Q: What does dielectric-dependent range-separated hybrid r2SCAN give for Ta_W + H adatom pair in a suspended 2H-WSe2 monolayer?
A: The most stable charge with Fermi level in mid gap is 0.00 e, the highest stable charge is 0.00 e and the lowest stable charge is -1 e.

Q: What does r2SCAN ΔSCF give for an In atom (with a share of the trapped electrons; neighbours O at 2.21, 2.32 and 2.37 Å; H at 2.26 Å; nearest metal Ga at 3.14 Å; 2.02 Å from the defect) at an O vacancy holding one H (charge -1; as H on metal; the missing O was bonded to 1 In and 3 Ga; nearest metals In at 2.0 Å, Ga at 2.1 Å, Ga at 2.2 Å, Ga at 2.4 Å and Ga at 3.2 Å) in a-InGaO (In:Ga = 1:2) (remark: not checked against measurements; a learned potential made the glass; metals trap two of the electrons, and in HSE06 such forms are almost never as stable as charge +1; without the cell's charged background, about 0.2 eV higher per unit of positive charge)?
A: The core-level In 3d binding-energy shift (relative to its element's mean in the defect-free film) is -0.47 eV.

Task: estimate the r2SCAN+rVV10//rev-vdW-DF2 result for AlI3 on the (111) surface of copper (remark: the same calculation in rev-vdW-DF2 missed its lab check).
Answer: adsorption energy (negative if bound) -2.89 eV and formation energy (against Al(s), HI(g) and H2(g)) -5.73 eV

Q: What does rev-vdW-DF2 on r2SCAN+rVV10 geometries give for one Ni atom on free-standing monolayer 1H-MoS2 with a 21.8° tilt boundary of pentagons and heptagons, with S-S bonds (remark: not checked against measurements; a trap on the path costs more to leave; leaving the opening costs more)?
A: The barrier to pass through the sheet from where it lands is 0.42 eV.

Task: estimate the ωB97X-D3(BJ) result for an intermediate of the gas-phase reaction Hf(CH3O)3Cp + Si(NH2)4 → Hf(CH3O)3(NH2) + Si(NH2)3(cyclo[CHCHCHCHCH]) (singlet, with both the old and the new bonds; second reactant: a molecular model of an amino group; surface modeled: silicon nitride).
Answer: Hf-C distance (bond that the reaction breaks) 2.98 Å, Hf-C Mayer bond order (bond that the reaction breaks) 0.29, Si-N distance (bond that the reaction breaks) 1.96 Å, Si-N Mayer bond order (bond that the reaction breaks) 0.76, Hf-N distance (bond that the reaction forms) 2.26 Å and Hf-N Mayer bond order (bond that the reaction forms) 0.59

Task: estimate the PBEsol result for the step along [1-210] (that of faces tilted towards (10-10)) on the (10-11) surface of Ru (#194) (unreconstructed, terrace ending in a close pair of planes, one layer high, from the vicinal (40-43) surface with terraces 18.2 Å wide, lowest-energy edge termination in PBEsol, whose least coordinated atom is Ru with 8 neighbours, mean over the Ru atoms with 9 neighbours within 3.15 Å).
Answer: outward displacement from the bulk site (normal to the vicinal surface) -0.05 Å, mean change in its bond lengths from the bulk -0.9 % and centre of its occupied d states (relative to the Fermi level) -2.72 eV

Q: What does transition-state theory on ωB97M-V//r2SCAN+rVV10 give for the reaction [C2H5O]* + MoO2Cl2 → Cl* + [C2H5O]MoO2Cl at a full inhibitor layer of ethanol (bound by EtOH + OH* → C2H5O* + H2O; 4.7 per nm²) on a-Ta2O5 slab with 4.7 surface OH per nm² (1.27 nm² cell, gas at 10 Pa) (remark: not checked against measurements; from a constrained structure, not a true saddle; one patch of a glass that a learned potential made; the products lie above the transition state; the slab has a lower form; with estimated vibrations)?
A: The Arrhenius activation energy of the reaction from the adsorbed state (400 °C) is 0.35 eV, the log10 of the rate constant of the reaction from the adsorbed state in s⁻¹ (400 °C) is 10.6 and the log10 of the reaction probability per collision (400 °C) is -1.1.

Q: What does PBEsol + Boltzmann transport give for Mo-terminated A15 Mo3Al(100) with a flat, clean surface (primitive surface cell) (remark: the same calculation in r2SCAN missed its lab check on pure metals)?
A: The diffuseness 1 - p of electron scattering (share of drift momentum lost, 0 if specular) is 0.038, the added resistivity times thickness per surface of a thick film (averaged over current directions) is 1.34 μΩ cm nm, the added resistivity times thickness per surface of a thick film (current along the less resistive of two perpendicular surface axes) is 0.96 μΩ cm nm, the added resistivity times thickness per surface of a thick film (current along the more resistive of two perpendicular surface axes) is 1.72 μΩ cm nm, the diffuseness 1 - p of electron scattering (share of drift momentum lost, 0 if specular) (before relaxation) is 0.038 and the added resistivity times thickness per surface of a thick film (if it were fully diffuse) is 35.11 μΩ cm nm.

Q: What does ωB97X-D3(BJ) give for gaseous Ti(MeCp)I3⁻ (doublet, anion of: triiodo(methylcyclopentadienyl)titanium)?
A: The smallest I-Ti-MeCp angle is 113 degrees and the largest I-Ti-MeCp angle is 120 degrees.

Task: estimate the BEEF-vdW on rescaled rev-vdW-DF2 geometries result for C_Si in ZrSi2(021) (Si-terminated, top-plane site) (axes c < a < b) (remark: the same calculation in rev-vdW-DF2 missed its lab check on pure metals).
Answer: substitution energy (C taken from gaseous CH4 minus 2 H2, Si returned to solid Si) 2.26 eV and segregation energy (from the like site 5.6 Å deep, negative if this site is favored) -0.78 eV

Task: estimate the LAK on r2SCAN geometries result for an O atom (bonded to 2 In and 2 Zn; 2.70 Å from the defect) (the higher in coupling of 2 such) at an O vacancy holding one H (charge -1; as H on metal; the missing O was bonded to 3 In and 1 Zn; nearest metals In at 1.7 Å, In at 2.3 Å, In at 2.5 Å, In at 2.5 Å and Zn at 3.5 Å) in a-InZnO (In:Zn = 1:1) (remark: such values missed their lab check; a learned potential made the glass; it may ionize in a larger cell; metals trap two of the electrons, and in HSE06 such forms are almost never as stable as charge +1).
Answer: quadrupole coupling C_Q of ¹⁷O -1.53 MHz

Task: estimate the B2GP-PLYP-D3(BJ)//ωB97X-D3(BJ) result for I⁻ formation from gaseous CoOI by electron-induced ion-pair dissociation, leaving CoO⁺ (remark: not checked against measurements).
Answer: thermochemical threshold energy at 0 K 8.69 eV